First-principles data

TASK gives Nb2Pt (I4/mcm) (at 3 GPa) a mean density of states in a window of roughly ±0.2 eV centred on EF of 0.804 states/eV per atom.

r2SCAN predicts that TiWTa2 (#225) (using the Ta2WRu cell parameters) has a mean density of states in a window of roughly ±0.2 eV centred on EF of 1.328 states/eV per atom, an isotropically averaged Drude plasma energy of 8.034 eV and an orientation-averaged ρλ product of 4.283 10⁻¹⁶ Ω m².

r2SCAN gives IrAgNiCo (#25) a mean density of states in a window of roughly ±0.2 eV centred on EF of 0.905 states/eV per atom, an average vF of 2.661 10⁵ m/s, a spin polarisation near the Fermi level of -54.29 % and a maximum site-projected spin moment of 2.151 μ_B.

r2SCAN predicts that Zn3Au2 (#166) (using the Pd2Zn3 cell parameters) has a mean density of states in a window of roughly ±0.2 eV centred on EF of 0.204 states/eV per atom.

HISS predicts that ZrTa3Ge2 (Fmm2) has a mean density of states in a window of roughly ±0.2 eV centred on EF of 0.425 states/eV per atom.

r2SCAN predicts that SnGaAl5 (#123) has a mean density of states in a window of roughly ±0.2 eV centred on EF of 0.387 states/eV per atom.

SCAN+rVV10 gives AgPtMg2 (#123) (remark: doubtful) a mean density of states in a window of roughly ±0.2 eV centred on EF of 0.310 states/eV per atom.

r²SCAN+SOC predicts that Pd2TiLa (#123) (using the LaScPd2 cell parameters) has a mean density of states in a window of roughly ±0.2 eV centred on EF of 1.090 states/eV per atom.

r2SCAN predicts that CuLaGe (#187) has a mean density of states in a window of roughly ±0.2 eV centred on EF of 0.551 states/eV per atom, an average vF of 2.495 10⁵ m/s, an isotropically averaged Drude plasma energy of 2.423 eV, an ωp (basal plane) of 2.684 eV, a Drude ħω_p (c-axis component) of 1.790 eV and an orientation-averaged ρλ product of 33.30 10⁻¹⁶ Ω m².

SOGGA gives diyttrium carbide electride (#166) a mean density of states in a window of roughly ±0.2 eV centred on EF of 0.913 states/eV per atom and an average vF of 2.257 10⁵ m/s.

HSE06 gives Heusler ZrNi2Ga (Fm-3m) a mean density of states in a window of roughly ±0.2 eV centred on EF of 0.593 states/eV per atom and an average vF of 3.944 10⁵ m/s.

r2SCAN gives AsTe3 (#47) (using the SbTe3 cell parameters) (remark: doubtful) a mean density of states in a window of roughly ±0.2 eV centred on EF of 0.569 states/eV per atom and an average vF of 12.06 10⁵ m/s.

PBEsol gives AlHfSe (#129) a mean density of states in a window of roughly ±0.2 eV centred on EF of 0.416 states/eV per atom, a C11 of 141.5 GPa, a C12 of 144.3 GPa, a C13 of 59.77 GPa, a C33 of 207.9 GPa and a C44 of 67.02 GPa.

HISS gives WTi2 (#139) (biaxially strained by -1.5% in the (001) plane) a mean density of states in a window of roughly ±0.2 eV centred on EF of 1.047 states/eV per atom, an average vF of 3.118 10⁵ m/s, an E_strained − E_unstrained of 4.108 meV atom⁻¹ and an avg. in-plane stress (+ = tension) of -2.182 GPa.

optPBE-vdW gives TaAg2 (Cmcm) a mean density of states in a window of roughly ±0.2 eV centred on EF of 0.675 states/eV per atom.

AM05 predicts that Cu2CdSnSeTe3 (Cm) (-1.5% uniaxial strain along [010]) has a mean density of states in a window of roughly ±0.2 eV centred on EF of 0.063 states/eV per atom.